Crystal & Case & Functional & Remark & Result \\
\hline
one Rh atom on free-standing nanoporous graphene with a F-terminated one-ring pore (6 C atoms removed, 6 rim atoms each bonded to one F) & - & rev-vdW-DF2 on r2SCAN+rVV10 geometries & not checked against measurements; a trap on the path costs more to leave & penetration barrier through the sheet from the landing site 1.50 eV \\
pristine (111) facet of Ir & ordered monolayer of the thiol C8H18S (R-SH → RS* + ½ H2, R = octyl), 3.93 molecules per nm², 1 per cell & rev-vdW-DF2 & not checked against measurements; a thicker slab probably binds a little more strongly & ΔE$_{rxn}$ per molecule (vs uncoated surface + gas, negative if favourable) -2.40 eV; areal reaction energy ΔE/A (uncoated surface and gas as reference, ΔE < 0 favorable) -9.4 eV/nm² \\
gas-phase reaction Al(CH3CH(CH3)O)(CH3)2 + Si(OH)2(OSiH3)2 → Al(OSi(OH)(OSiH3)2)(CH3CH(CH3)O)(CH3) + CH4 & second reactant: a molecular model of a geminal silanol; surface modeled: silica & ωB97X-D3(BJ) & the new group bends back onto the metal, which a surface may not allow & Al-O distance (new bond, first product) 1.71 angstrom; Mayer bond index for the Al-O bond formed in the first product 1.06; Hirshfeld charge of Al in the first product 0.58 e \\
HCHO adsorbate on Si-terminated RhSi(011) with the MnP structure (lattice axes b < a < c) & - & optB88-vdW//rev-vdW-DF2 & the same calculation in rev-vdW-DF2 missed its lab check on binding energies & ΔG$_{ads}$ (harmonic approximation, 200 °C, 10 Pa) -0.30 eV; ΔG$_{ads}$ (harmonic approximation, 300 °C, 10 Pa) -0.04 eV; ΔG$_{ads}$ (harmonic approximation, 400 °C, 10 Pa) 0.22 eV \\
hydroxylated (-111) surface of monoclinic ZrO$_{2}$, with 4.5 bridging OH groups per nm² & pyridine adsorbed, 1.33 nm² cell & r2SCAN+rVV10 & not checked against measurements; includes a rearrangement of the surface & molecular ΔE$_{ads}$ (negative for binding) -1.25 eV \\
the reaction Ta(HI)N* → TaN* + HI* on N-terminated ε-TaN(10-11) & - & harmonic transition-state theory on rev-vdW-DF2 & this method missed its lab check on barriers; the saddle is mainly another motion than the bond's breaking; further bonds break past the saddle & log10 k$_{f}$(200 °C) in s⁻¹ 9.3; log10 k$_{f}$(300 °C) in s⁻¹ 9.9; log10 k$_{f}$(400 °C) in s⁻¹ 10.4; log10 k$_{b}$ (s⁻¹ per site, unit coverages) at 300 °C 7.1 \\
H$_{2}$(ads) + F(ads) → HF(ads) + H(ads) on Al/Rh-terminated RhAl(110) & - & RPBE//rev-vdW-DF2 & - & activation barrier with respect to the separately adsorbed reactants 0.64 eV \\
initially clean diamond(100)-(2×1) with symmetric dimers after adsorption of 7.9 H atoms per nm² & reaction H(g) → H(surface), 1.01 nm² cell & rev-vdW-DF2//r2SCAN+rVV10 & r2SCAN+rVV10 missed its lab check on metals; r2SCAN+rVV10's magnetism here may be an artefact & integral reaction energy at this coverage, averaged from zero coverage -4.37 eV \\